zinc-blende mercuric telluride(110) surface, 11.8 Å film; optB88-vdW; E$_{vac}$ − E$_{CBM}$ 4.51 eV; vs observed: HgTe (F-43m): electron affinity = 5.5 eV
Sc2GaAlN4 [P3m1], (11-20) surface, 8.3 Å film; HSEsol; E$_{vac}$ − E$_{CBM}$ 1.98 eV
rutile vanadium dioxide(001) surface, 4.3 Å film; DFT-r2SCAN; E$_{vac}$ − E$_{CBM}$ 5.13 eV
Ga4GeS8 [C2/m], (110) surface, 7.0 Å film; DFT-PBE (remark: doubtful: the cells may differ in a second way, such as a distortion that only some of them made, so their differences needn't come from the stated change); E$_{vac}$ − E$_{CBM}$ 4.50 eV